Simulation summary

NiCoZrSi2 [I-4m2, no. 119] by SevenNet-0 (machine-learned potential) (remark: without LO-TO splitting) -> ω_max(Γ) 471 1/cm
CdKP [P63/mmc, no. 194] by PBEsol+D3(BJ) -> K_0 37 GPa
CaZn2Al2 [P4/nmm] by r2SCAN -> mean atomic volume 19 Å³/atom
Ru2MnTi [P4/mmm, no. 123] by r2SCAN -> magnetic moment per atom 0.8 μ_B/atom
In4GaP5 [I-4] by r2SCAN -> m_e* 0.08 m₀
Be4Se3O [P-43m, no. 215], uniaxial [110] strain of -1% by r2SCAN -> lowest zone-centre optic mode frequency (negative when imaginary) 153.8 1/cm, average high-frequency dielectric constant 5.499, polarization-averaged long-wavelength refractive index 2.345
Bi3In2Ga3Sb2 [C2, no. 5] by PBEsol -> N(E) within ~0.4 eV of E_F 0.083 states/eV per atom, max. Γ phonon freq. (computed cell) 202.2 1/cm
NaLiTa2S4 [P-3m1], -1.5% biaxial strain in the (0001) plane by SCAN -> calculated energy band gap 0.8 eV
Zn2GeTe4 [I-42m, no. 121], uniaxial [100] strain of -0.75% by PBEsol -> mean atomic volume 30 Å³/atom
PdTiZr [P4/nmm, no. 129] by PBEsol -> lowest zone-centre optic mode frequency (negative when imaginary) 88.08 1/cm
MoTa7 [Cmmm, no. 65] by HSE06 (remark: without LO-TO splitting) -> ω_max(Γ) 201 1/cm
InGeSb [P3m1, no. 156] by PBEsol -> N(E) within ~0.4 eV of E_F 0.359 states/eV per atom, max. Γ phonon freq. (computed cell) 165.2 1/cm